## Ta4B3 [Pmmn]
DFT-r2SCAN results
formation energy: -0.77 eV per atom

## PdSe2O7 [I4/m], (110) surface plane
r²SCAN+rVV10 results
remark: may be polar
surface energy: 0.52 J/m²

## MgAl2Se4 [Cmmm]
DFT-HSE06 results
theoretical band gap: 2.07 eV

## Cu18Zn2O15 [I-4]
r²SCAN+rVV10 results
density: 6.07 g/cm³
energy above competing phases: 57 meV/atom
cohesive energy: 4.17 eV/atom
states at Fermi level: 0.00 per eV per atom

## In2TeSe [Cm]
r²SCAN+rVV10 results
shear modulus: 13 GPa
Young's modulus: 34 GPa

## BaNiAlSi2 [R-3m]
DFT-r2SCAN results
volume: 20.6 Å³ per atom

## SrRhAl [P-6m2]
DFT-r2SCAN results
density: 4.96 g/cm³
energy above competing phases: 246 meV/atom
cohesive energy: 4.14 eV/atom
states at Fermi level: 0.46 per eV per atom

## Tl2BaTe2O8 [R-3m]
DFT-HSE06 results
theoretical band gap: 3.47 eV

## TiWN2 [P4/mmm]
DFT-r2SCAN results
volume: 9.8 Å³ per atom

## Co12Ni10PtB6 [Fm-3m], double counting: fixed, bands: pbesol, kelvin: 600
PBEsol+DMFT at 600 K with a fixed double counting, paramagnetic results
paramagnet's gap by DMFT: 0.0 eV
mass enhancement by DMFT: 1.89
electronic heat capacity coefficient γ by DMFT, per formula unit: 215.1 mJ/(mol K²)
paramagnet's largest lasting local moment along one axis by DMFT: 0.60 μB
largest instantaneous local moment along one axis by DMFT: 1.55 μB

## CaCoN [P42/mmc], double counting: fixed, bands: r2scan, kelvin: 600
r²SCAN+DMFT at 600 K with a fixed double counting, paramagnetic results
paramagnet's gap by DMFT: 0.0 eV
paramagnet's largest lasting local moment along one axis by DMFT: 0.84 μB
largest instantaneous local moment along one axis by DMFT: 1.57 μB

## Zn3In2O4 [R-3m]
DFT-r2SCAN results
volume: 14.3 Å³ per atom

## MnBe2Sb [P21]
r²SCAN+rVV10 results
formation energy: -0.11 eV per atom

## Mn3Si [P63/mmc]
DFT-r2SCAN results
largest atomic moment: 3.36 μB
magnetisation: 0.55 T
size of the spin polarisation at Fermi level: 21 %
lead of parallel spins over the best other order: -83 meV per magnetic atom
expt.: Mn3Si (DO3, Fm-3m): ordered moment 0.19 μB (for Mn, A,C site)

## Y5Ni2 [C2/c]
PBEsol+DMFT at 600 K with a fixed double counting, paramagnetic results
paramagnet's gap by DMFT: 0.0 eV
mass enhancement by DMFT: 1.00
electronic heat capacity coefficient γ by DMFT, per formula unit: 21.2 mJ/(mol K²)
largest instantaneous local moment along one axis by DMFT: 1.01 μB
paramagnet's largest lasting local moment along one axis by DMFT: 0.00 μB

## Ti5Fe3Rh5Sn5 [I-4m2]
DFT (LDA) results
volume: 15.5 Å³ per atom

## MgTe [P6422], (10-12) surface plane
r²SCAN+rVV10 results
surface energy: 0.29 J/m²

## Y2Cu2O5 [Pna21]
r²SCAN+U results
remark: the magnetic order is undecided
largest atomic moment: 0.67 μB
magnetisation: 0.00 T
lead of parallel spins over the best other order: 0.0 meV per magnetic atom

## YMg3AsP2 [P63mc]
DFT-r2SCAN results
net magnetic moment: 0.00 μB per atom

## Ag2S [Cmcm], no spin
r²SCAN+rVV10 results
formation energy: -0.11 eV per atom
expt.: Ag2S (P21/c): formation enthalpy -32.6 kJ/mol

## GeSi3O8 [P3221]
DFT-HSE06 results
theoretical least direct gap: 7.03 eV

## Ti3Co5B2 [P4/mbm]
DFT-r2SCAN results
largest atomic moment: 0.97 μB
magnetisation: 0.00 T
size of the spin polarisation at Fermi level: 0.00 %
lead of parallel spins over the best other order: -7.7 meV per magnetic atom

## Na4CrF6 [P4/mmm]
r²SCANh results
net magnetic moment: 0.00 μB per atom

## BaCa2LaMnFeNb2O12 [Cc]
DFT-r2SCAN results
theoretical least direct gap: 0.79 eV

## TaNb2Se5 [Cc]
r²SCAN+rVV10 results
volume: 20.5 Å³ per atom

## Ni4Pd4Cu [I4/mmm]
DFT-r2SCAN results
density: 10.49 g/cm³
energy above competing phases: 56 meV/atom
cohesive energy: 4.30 eV/atom
states at Fermi level: 1.08 per eV per atom

## InTiN2 [R-3m]
DFT-r2SCAN results
formation energy: -0.66 eV per atom

## Ag3Sn5Bi2 [Cmmm]
r²SCAN+rVV10 results
net magnetic moment: 0.00 μB per atom

## Co2Al2S5 [Pm]
r²SCAN+rVV10 results
theoretical least direct gap: 0.63 eV

## Mn4Pd3Pt [I4/mmm]
DFT-r2SCAN results
formation energy: -0.61 eV per atom

## NiMoO3 [P-1]
DFT-r2SCAN results
formation energy: -1.68 eV per atom

## GaSi2 [P-3m1]
DFT-r2SCAN results
formation energy: 0.19 eV per atom